DFT results

When MnNi<sub>2</sub>PtW<sub>2</sub> [P4mm] ((100) in-plane biaxial strain of -1.6%) is calculated with PBEsol, the theoretical energy band gap is 0.00 eV. When ordered BeBr<sub>1.5</sub>I<sub>0.5</sub> [Cm] is calculated with MACE-MPA-0+D3(BJ) (machine-learned potential), the ΔH<sub>f</sub> is -1.15 eV per atom. When MgSSeSn [P6<sub>3</sub>mc] (lattice parameters set to CdSnSSe values) is calculated with r2SCAN+SOC, the theoretical energy band gap is 1.46 eV. When alpha-AuTi ((001) in-plane biaxial strain of -1%) is calculated with HSE06, the theoretical energy band gap is 0.00 eV. We ran RPA@PBEsol on ZrTiNi2Ge4 [P4mm] (remark: doubtful: it includes the strain energy of another functional's geometry) and found that its ΔH<sub>f</sub> is -0.52 eV per atom. When AgMgPdZr [F-43m] is calculated with vdW-DF-cx, the electronic density of states near the Fermi level (within about 0.2 eV) is 0.798 states/eV per atom and the average v<sub>F</sub> is 3.935 10⁵ m/s. When VSn2 [P6422] (on the lattice of NbSn2) is calculated with vdW-DF2, the electronic density of states near the Fermi level (within about 0.2 eV) is 0.787 states/eV per atom, the electron spin polarization in an energy window around E<sub>F</sub> is 25.85 % and the maximum local spin moment is 0.511 μ_B. We ran vdW-DF-cx on CuSr [P6<sub>3</sub>/mmc] and found that its theoretical energy band gap is 0.00 eV.